{"formula": "CuS3SnY", "sg": "Ama2, No. 40", "xc": "DFT (r2SCAN)", "hole effective mass along b [m₀]": 0.88, "c-axis hole mass mh,c [m₀]": 0.93, "mh* along a [m₀]": 3.8}
{"formula": "Au2Pd5Pt", "sg": "Pbam, No. 55", "xc": "DFT (r2SCAN)", "resistivity × MFP, worst axis [×10⁻¹⁶ Ω m²]": 9.16}
{"formula": "AgBaSi", "sg": "Immm, No. 71", "xc": "DFT (r2SCAN)", "plasma energy [eV]": 3.07, "vF,rms [×10⁵ m/s]": 4.22, "λ × ρ0 [×10⁻¹⁶ Ω m²]": 26.8, "lowest plasma frequency ωp [eV]": 1.41, "Drude plasma energy (maximum over directions) [eV]": 3.70, "electrical resistivity times electron mean free path (ρ·λ) for transport along the best axis [×10⁻¹⁶ Ω m²]": 18.6}
{"formula": "Cu2GaMn", "sg": "Fm-3m, No. 225", "xc": "DFT (r2SCAN)", "total magnetic moment per atom [μB/atom]": 0.97}